{"compound": "Mg₃RhGa₂", "space_group": "Immm, orthorhombic", "method": "HSE06", "remark": "doubtful: it relaxed to a cell whose proportions differ from the given one's by over 8%", "formation energy from the elements [eV/atom]": -0.41}
{"compound": "Co₂Ag₃", "space_group": "R3̄m, rhombohedral", "method": "r2SCAN", "formation energy from the elements [eV/atom]": 0.36}
{"compound": "NbNi₄", "space_group": "I4/m, tetragonal", "method": "HSE06", "formation energy from the elements [eV/atom]": -0.10}
{"compound": "NaCuSe", "space_group": "P6̄m2, hexagonal", "method": "HSE06", "formation energy from the elements [eV/atom]": -0.76}
{"compound": "TiNbMo₃Al", "space_group": "Amm2, orthorhombic", "method": "HSE06", "formation energy from the elements [eV/atom]": -0.06}
{"compound": "ScNi₄Pb", "space_group": "Cmmm, orthorhombic", "method": "BEEF-vdW", "formation energy from the elements [eV/atom]": -0.10}
{"compound": "ZrSi", "space_group": "Cmcm, orthorhombic", "method": "MACE-MPA-0 (machine-learned potential)", "remark": "doubtful: it relaxed to a cell whose proportions differ from the given one's by over 8%", "formation energy from the elements [eV/atom]": -0.51, "expt.": "ZrSi (phase not stated): formation enthalpy = -155 kJ/mol (298 K)"}
{"compound": "TaAgCo₂", "space_group": "P4/mmm, tetragonal", "method": "OFR2", "formation energy from the elements [eV/atom]": 0.05}
{"compound": "Li₃YSb₂", "space_group": "P3̄m1, trigonal", "method": "PBEsol", "formation energy from the elements [eV/atom]": -0.86}
{"compound": "CsPbSe3", "space_group": "P-1", "method": "r2SCAN", "formation energy from the elements [eV/atom]": -0.67}
{"compound": "SnSi3Ge4", "space_group": "R3m", "method": "HSE06", "formation energy from the elements [eV/atom]": 0.07}
{"compound": "LaRuGe", "space_group": "P6₃/mmc, hexagonal", "method": "r2SCAN", "formation energy from the elements [eV/atom]": -0.63}